First-principles data

Br$_2$Cl$_2$Hf (P2/c, #13), Se atom occupying a Br lattice site (SeBr), 1 out of 12
functional: PBE0
remark: doubtful
computed width of the largest electronic gap close to E$_F$: 2.407 eV

CaGePt (P2$_1$3, #198), Na atom occupying a Ca lattice site (NaCa), 1 out of 8
functional: DFT-PBEsol
lattice parameter a: 6.438 Å
average of the 20 shortest interatomic distances from the doping site: 3.610 Å
relative variation of the volume per atom: 0.289 %